First-principles data

We ran DFT-PBE on SrBaF2Cl2 (No. 166) (remark: doubtful) and found that its hole mass (harmonic mean over directions) is 4.667 m_e.
We ran PET-OMAD-S (machine-learned potential) on BiSbSeTe2 (No. 44) (remark: without LO-TO splitting) and found that its top optical phonon is 150 cm⁻¹.
We ran DFT (LDA) on AlNbN2 (No. 164) (+1.2% (0001) biaxial strain) (remark: doubtful) and found that its mean Fermi velocity is 4.468 10⁵ m/s.
We ran DFT-PBEsol on CuCNSe (No. 160) and found that its volume is 19.2 Å³ per atom.